Calculated properties

Crystal	Space group	System	Theory	Result
Ag3PS4	Pmn2_1	(110) face	DFT (r2SCAN)	specific surface energy 0.22 J m-2
Ag2HgO4Si	Fmm2	-	hybrid DFT (HSE06)	computed minimum direct energy gap 1.43 eV; computed E_g (with SOC) 0.99 eV; density ρ 7.22 g cm⁻³; E_compound − E_competing phases 64 meV atom⁻¹